DFT results

We ran PBEsol on Zr4CdGa (I422) (remark: without LO-TO splitting) and found that its highest Γ-point phonon frequency is 261 cm^-1.